PbCd3Se4 in Pm-3m, in the unit cell of Cd3PbS4 by r²SCAN => electronic DOS in a window of about ±0.2 eV centered on the Fermi energy 0.120 states/eV per atom, isotropic shear modulus μ (Hill approximation) 37.33 GPa, Young's modulus E in the Hill approximation 100.2 GPa, elastic constant C11 198.4 GPa, elastic constant C12 59.02 GPa, elastic constant C44 23.92 GPa
Ta3W2Mo3 in Imm2 by N12 => electronic DOS in a window of about ±0.2 eV centered on the Fermi energy 0.552 states/eV per atom
Co4Ag in I4/m, +3% biaxial strain parallel to (001) by LDA => electronic DOS in a window of about ±0.2 eV centered on the Fermi energy 1.031 states/eV per atom, spin polarization around the Fermi energy -68.69 %, max. atomic spin moment ms 1.629 μB
BaPbTaNbO6 in F-43m by LDA => electronic DOS in a window of about ±0.2 eV centered on the Fermi energy 0.304 states/eV per atom
Ni5Fe4 in I4/m by PBEsol => electronic DOS in a window of about ±0.2 eV centered on the Fermi energy 0.968 states/eV per atom, spin polarization around the Fermi energy -59.67 %, max. atomic spin moment ms 2.573 μB
GaAlPt2Rh in Cmmm, under biaxial strain of +2.4% in the (100) plane, other dimensions fixed by r²SCAN => electronic DOS in a window of about ±0.2 eV centered on the Fermi energy 0.252 states/eV per atom, ΔE vs. the undeformed cell 21.57 meV per atom, average in-plane normal stress (+ tensile, − compressive) 9.327 GPa
Au5Mo3 in Pmm2, in the unit cell of Mo3Pd5 by WC => electronic DOS in a window of about ±0.2 eV centered on the Fermi energy 0.578 states/eV per atom
fluorite-type magnesium hydride by GAM => electronic DOS in a window of about ±0.2 eV centered on the Fermi energy 0.057 states/eV per atom, elastic constant C11 149.1 GPa, elastic constant C12 8.97 GPa, elastic constant C44 -0.23 GPa